First-principles data

formula  symmetry  method  result
Pt3V2Se8  Pbam  r²SCAN  mean electron mass 1.50 electron masses
PtRh<sub>2</sub>Ni  I4/mmm, #139  r²SCAN  nearest neighbours (Ni–Pt) 2.66 Å; nearest neighbours (Rh–Rh) 2.66 Å
Ga<sub>2</sub>IrRhTi<sub>2</sub>Li<sub>2</sub>  P-4m2, #115  r²SCAN  sizes of spin moments (with spin-orbit coupling, Ti) 0.45 μB; net spin moment (with spin-orbit coupling) 1.48 μB per formula unit
double perovskite ReLa<sub>2</sub>LiO<sub>6</sub>  -  r²SCAN  shear modulus 51.1 GPa; Young's modulus 132 GPa; Poisson ratio 0.29; density 7.53 g/cm³; hydrostatic bulk modulus 102 GPa; universal anisotropy index 0.70